First-principles data

Within LDA, AlInGa4Te3S3 (Cm) is found to have a heat of formation of -0.53 eV per atom.